Calculated properties

Within PBEsol on HSE06 geometries, a B-for-Ga substitution paired with a Zn-for-Ga substitution in α-GaN (charge 0, spin 1/2, about C1 symmetry, nucleus: Ga with 4 N at 1.92 to 1.94 Å, 1.93 Å from the atom with the most spin) is found to have a ⁶⁹Ga quadrupole coupling constant of 9.22 MHz and a N↑ − N↓ in the atom's Voronoi cell of -0.001 electrons.
Fe on Ga's site next to Li on Ga's site in beta-Ga2O3 (space group C2/m) (charge 0, spin 5/2, on the Ga site with 4 O at a mean 1.84 Å and the Ga site with 6 O at a mean 2.00 Å, about C1 symmetry, nucleus: Ga with 6 O at 1.92 to 2.09 Å, 5.61 Å from the atom with the most spin) was studied in hybrid DFT (HSE06), where its ⁶⁹Ga quadrupole coupling constant equals 13.5 MHz, its nuclear quadrupole coupling asymmetry η equals 0.18, its N↑ − N↓ in the atom's Voronoi cell equals -0.006 electrons, its local s-channel spin population (PAW-sphere projection) equals -0.004 electrons and its integrated p spin density inside the atomic PAW sphere equals -0.007 electrons.